DFT results

r2SCAN meta-GGA predicts that MgPd8Sb2 (space group Immm) has a magnetic moment of 0.0 μB/atom.
r2SCAN meta-GGA predicts that NaYSe<sub>2</sub> (space group No. 59) has a magnetic moment of 0.0 μB/atom.
evGW0 predicts that pyrochlore Y2Ti2O7 (space group Fd-3m) has a computed band gap of 5.3 eV.
r2SCAN meta-GGA gives Zr<sub>3</sub>NiB<sub>3</sub> (space group No. 63) a shear modulus of 119 GPa and a Young's modulus of 293 GPa.